First-principles data

With r²SCAN+D3(BJ)-ATM, we obtain for rhombohedral La2GeI2 (R-3m) an average electron effective mass of 0.47 m_0.
Calculations on orthorhombic Cs2AgCuO4 (cesium silver copper oxide) (Amm2) with r²SCAN+rVV10 (remark: doubtful) yield an average electron effective mass of 3.54 m_0.
Calculations on FrLiMgTe2 (I-4m2) with DFT (PBEsol) yield an average electron effective mass of 0.18 m_0.
With DFT (PBEsol), we obtain for orthorhombic ordered In0.4Al0.4Ga0.2P0.8As0.2 (Imm2) (remark: doubtful) an average electron effective mass of 0.38 m_0.
With PBEsol+U, we obtain for monoclinic MgTaVO6 (magnesium tantalum vanadium oxide) (Cm) (remark: doubtful) an average electron effective mass of 2.26 m_0.
With DFT (PBEsol), we obtain for K4InBr5 (I4/m) an average electron effective mass of 0.49 m_0.
Calculations on a sheet of PdSeO3 (C2/m) (3 layers) with rVV10 yield an average electron effective mass of 1.15 m_0.
With DFT-LDA, we obtain for monoclinic ordered Hg0.2Zn0.8S0.2Te0.7Se0.1 (C2) an average electron effective mass of 0.06 m_0.
With r2SCAN meta-GGA, we obtain for hexagonal MgCuP (magnesium copper phosphide) (P63mc) an average electron effective mass of 0.35 m_0.
Calculations on CuGaTeS (Cc) with mBJ yield an average electron effective mass of 0.18 m_0.
With rVV10, we obtain for InSiTe3 (C2/m) (remark: doubtful: the gap is so narrow that the bands may be inverted) an average electron effective mass of 0.07 m_0.
With HSE12, we obtain for monoclinic Mg2HgSe3 (magnesium mercury selenide) (Cc) an average electron effective mass of 0.18 m_0.
Calculations on orthorhombic Ba2PbF6 (barium lead fluoride) (Immm) with DFT (PBEsol) yield an average electron effective mass of 0.95 m_0.
Calculations on LaY3O6 (Cm) with DFT (PBEsol) (remark: doubtful) yield an average electron effective mass of 1.03 m_0.
With DFT-LDA, we obtain for trigonal K2SiH6 an average electron effective mass of 0.43 m_0.
With DFT-LDA, we obtain for tetragonal Na2CdSiS4 (I-42m) an average electron effective mass of 0.28 m_0.
Calculations on Mg5S3Te2 (Immm) with HSE06 hybrid DFT (remark: doubtful) yield an average electron effective mass of 0.27 m_0.
With SCAN+rVV10, we obtain for monoclinic Sn4PtS3Se7 (Cm) (remark: doubtful: differences from other cells or methods may come from unequal k-meshes, smearings or other settings) an average electron effective mass of 0.66 m_0.
With r2SCAN meta-GGA, we obtain for triclinic Al8C2S3O5 (P1) an average electron effective mass of 0.40 m_0.
Calculations on monoclinic Na6AsPS8 (Pm) with N12 (remark: doubtful) yield an average electron effective mass of 2.35 m_0.
Calculations on a 2D sheet of trigonal Ca2CdI6 (calcium cadmium iodide) (P-31m) (4-layer) with rVV10 (remark: doubtful) yield an average electron effective mass of 0.39 m_0.
With HSE06 hybrid DFT, we obtain for triclinic CsTiSeS2 (P-1) an average electron effective mass of 1.18 m_0.
With DFT-LDA, we obtain for triclinic ordered Cd0.5Hg0.5VO3 (P1) an average electron effective mass of 0.62 m_0.
With r²SCAN+D3(BJ), we obtain for a 2D sheet of monoclinic As2O3 (C2) (3-layer) an average electron effective mass of 1.42 m_0.
With r2SCAN meta-GGA, we obtain for trigonal LaSnSbO6 (P-31m) an average electron effective mass of 0.57 m_0.
With r2SCAN meta-GGA, we obtain for tetragonal LaSbO4 (I41/a) an average electron effective mass of 0.48 m_0.
With r²SCAN+D3(BJ), we obtain for a sheet of ZnS2C2O6F6 (R-3) (2 layers) an average electron effective mass of 1.02 m_0.
With DFT (PBEsol), we obtain for monoclinic SrMg5O6 (strontium magnesium oxide) (C2/m) an average electron effective mass of 0.32 m_0.
With HSE06+D3(BJ), we obtain for monoclinic ordered Al2Se0.5S2.5 (Cm) an average electron effective mass of 0.51 m_0.
With HSE06 hybrid DFT, we obtain for monoclinic Ag2PbBr4 (silver lead bromide) (C2/m) an average electron effective mass of 0.47 m_0.
Calculations on monoclinic NaLa2TlSe3S (Pm) with DFT (PBEsol) (remark: doubtful) yield an average electron effective mass of 0.71 m_0.
With MVS, we obtain for monoclinic LiH2N (C2/c) an average electron effective mass of 0.56 m_0.